| Compound | Case | Method | Remark | Result |
|---|---|---|---|---|
| bare (110) face of tungsten | bis(cyclopentadienyl)dimethylhafnium adsorbed on a full inhibitor layer of trimethoxy(propyl)silane (bound by Si(nPr)(OMe)3 → SiC5H13O2* + CH2O* + ½ H2; 2.0 per nm²), 1.48 nm² cell, gas at 10 Pa | transition-state theory on rev-vdW-DF2//r²SCAN+rVV10 | not checked against measurements; with estimated vibrations | log10 of the equilibrium fractional coverage by the intact molecule, ignoring reactions (250 °C) -7.9 |
| bare (0001) face of ruthenium | tetrakis(dimethylamido)titanium adsorbed on a full inhibitor layer of (dimethylamino)trimethylsilane (bound by SiMe3(NMe2) → SiC5H14N* + ½ H2; 1.9 per nm²), less one molecule per cell,, 1.57 nm² cell, gas at 10 Pa | transition-state theory on r²SCAN+rVV10 | not checked against measurements; with estimated vibrations | log10 of the equilibrium fractional coverage by the intact molecule, ignoring reactions (250 °C) -0.1 |
| 2×1-reconstructed Si(100) with both atoms of each dimer terminated by one H apiece | SnCl4 adsorbed, 1.18 nm² cell, gas at 10 Pa | transition-state theory on HSE06-D3(BJ)//r²SCAN+rVV10 | not checked against measurements | log10 of the equilibrium fractional coverage by the intact molecule, ignoring reactions (250 °C) -7.5 |
| amorphous SiO₂ with 4.1 OH/nm² | tricarbonyl(cycloheptatriene)molybdenum adsorbed on a full inhibitor layer of acetic acid (bound by AcOH + OH* → C2H3O2* + H2O; 3.4 per nm²), 1.45 nm² cell, gas at 10 Pa | transition-state theory on rev-vdW-DF2//r²SCAN+rVV10 | not checked against measurements; one patch of a glass that a learned potential made; the slab has a lower form; with estimated vibrations | log10 of the equilibrium fractional coverage by the intact molecule, ignoring reactions (250 °C) -8.7 |
| O-bound (ethylcyclopentadienyl)ruthenium fragment from the reaction of (EtCp)2Ru with surface O-H (byproduct EtCpH) on amorphous Ta₂O₅ having 4.7 OH per nm² | H2 adsorbed, 1.27 nm² cell, gas at 10 Pa | transition-state theory on ωB97M-V//r²SCAN+rVV10 | not checked against measurements; one patch of a glass that a learned potential made; the adsorbed molecule has a nearly broken bond; the slab has a lower form | log10 of the equilibrium fractional coverage by the intact molecule, ignoring reactions (250 °C) -5.9 |
| amorphous HfO2 with 6.7 OH per nm² | tricarbonyl(trimethylenemethane)ruthenium adsorbed on a full inhibitor layer of butylphosphonic acid (bound by BuPO3H2 + OH* → PC4H10O3* + H2O; 3.3 per nm²), 1.19 nm² cell, gas at 10 Pa | transition-state theory on r²SCAN+rVV10 | not checked against measurements; one patch of a glass that a learned potential made; with estimated vibrations | log10 of the equilibrium fractional coverage by the intact molecule, ignoring reactions (250 °C) -8.8 |
| bare Co(0001) | tetrakis(dimethylamido)hafnium adsorbed on a full inhibitor layer of bis(dimethylamino)dimethylsilane (bound by SiMe2(NMe2)2 → SiC6H17N2* + ½ H2; 0.7 per nm²), 1.47 nm² cell, gas at 10 Pa | transition-state theory on rev-vdW-DF2//r²SCAN+rVV10 | not checked against measurements; the inhibitors move aside, over an unknown barrier; with estimated vibrations | log10 of the equilibrium fractional coverage by the intact molecule, ignoring reactions (250 °C) -3.7 |
| a-Si₃N₄ with 4.3 NH₂/nm² and 4.3 NH/nm² | HfCl4 adsorbed on a full inhibitor layer of benzenethiol (bound by PhSH + NH2* → C6H5S* + NH3; 3.4 per nm²), 1.16 nm² cell, gas at 10 Pa | transition-state theory on r²SCAN+rVV10 | not checked against measurements; one patch of a glass that a learned potential made; the slab has a lower form; with estimated vibrations | log10 of the equilibrium fractional coverage by the intact molecule, ignoring reactions (250 °C) -9.0 |
| amorphous TiO₂ with 4.1 OH/nm² | tricarbonyl(trimethylenemethane)ruthenium adsorbed on a full inhibitor layer of trimethoxy(propyl)silane (bound by Si(nPr)(OMe)3 + H* → SiC5H13O2* + CH4O; 2.0 per nm²), less one molecule per cell,, 1.46 nm² cell, gas at 10 Pa | transition-state theory on optB88-vdW//r²SCAN+rVV10 | not checked against measurements; one patch of a glass that a learned potential made; with estimated vibrations | log10 of the equilibrium fractional coverage by the intact molecule, ignoring reactions (250 °C) -4.5 |
| bare (111) face of copper | bis(hexafluoroacetylacetonato)copper adsorbed, 1.48 nm² cell, gas at 10 Pa | transition-state theory on optB88-vdW//r²SCAN+rVV10 | not checked against measurements; a lower, reacted state exists; the adsorbed molecule has a nearly broken bond | log10 of the equilibrium fractional coverage by the intact molecule, ignoring reactions (250 °C) 0.0 |
| Cu2O(100) with 5.6 bridging OH per nm² (a model of copper's native oxide) | bis(ethylcyclopentadienyl)ruthenium adsorbed on a full inhibitor layer of (dimethylamino)trimethylsilane (bound by SiMe3(NMe2) + H* → SiC3H9* + C2H7N; 2.8 per nm²), less one molecule per cell,, 1.43 nm² cell, gas at 10 Pa | transition-state theory on r²SCAN+rVV10 | not checked against measurements; with estimated vibrations | log10 of the equilibrium fractional coverage by the intact molecule, ignoring reactions (250 °C) -6.8 |
| clean TiN(100) surface | (2,4-dimethylpentadienyl)(ethylcyclopentadienyl)ruthenium adsorbed on a full inhibitor layer of 3-hexyne (bound by hexyne → C6H9* + ½ H2; 2.8 per nm²), less one molecule per cell,, 1.78 nm² cell, gas at 10 Pa | transition-state theory on rev-vdW-DF2//r²SCAN+rVV10 | not checked against measurements; its electronic state is in doubt; with estimated vibrations | log10 of the equilibrium fractional coverage by the intact molecule, ignoring reactions (250 °C) -8.0 |
| disordered RuO2 layer on Ru(0001), with 3.8 OH per nm² (a model of ruthenium's native oxide) | tricarbonyl(trimethylenemethane)ruthenium adsorbed on a full inhibitor layer of butanethiol (bound by BuSH + OH* → C4H9S* + H2O; 3.8 per nm²), 1.57 nm² cell, gas at 10 Pa | transition-state theory on optB88-vdW//r²SCAN+rVV10 | not checked against measurements; its electronic state is in doubt; one patch of a glass that a learned potential made; with estimated vibrations | log10 of the equilibrium fractional coverage by the intact molecule, ignoring reactions (250 °C) -6.8 |
| bare (110) face of molybdenum | Mo(CO)6 adsorbed on a full inhibitor layer of 2,2,6,6-tetramethyl-3,5-heptanedione (enol) (bound by Hthd → C11H19O2* + ½ H2; 1.3 per nm²), less one molecule per cell,, 1.54 nm² cell, gas at 10 Pa | transition-state theory on optB88-vdW//r²SCAN+rVV10 | not checked against measurements; the adsorbed molecule has taken so much charge that it has all but reacted; with estimated vibrations | log10 of the equilibrium fractional coverage by the intact molecule, ignoring reactions (250 °C) 0.0 |
| amorphous Al₂O₃ with 7.2 OH/nm² | MoO2Cl2 adsorbed on a full inhibitor layer of 1,2,4-triazole (bound by triazole + OH* → C2H2N3* + H2O; 2.7 per nm²), 1.11 nm² cell, gas at 10 Pa | transition-state theory on rev-vdW-DF2//r²SCAN+rVV10 | not checked against measurements; one patch of a glass that a learned potential made; the slab has a lower form; with estimated vibrations | log10 of the equilibrium fractional coverage by the intact molecule, ignoring reactions (400 °C) -5.7 |